Q: What does r²SCAN give for VMnRh2 intermetallic (space group P4/mmm, #123)?
A: The m(V) is -1.33 Bohr magnetons, the m(Mn) is 3.60 Bohr magnetons and the m(Rh) is 0.18 Bohr magnetons.